Calculated properties

Within rev-vdW-DF2, CH₃CH₂I(ads) → C₂H₅(ads) + I(ads) on Ir(111) with 1.9 nm⁻² of preadsorbed hexafluoroacetylacetonate (1.61 nm² cell, hfac: hexafluoroacetylacetonate) (remark: this method missed its lab check on clean surfaces' barriers; any barrier to entering the layer is left out; further bonds break past the saddle) is found to have a transition-state energy relative to the gas-phase reactant of -0.92 eV.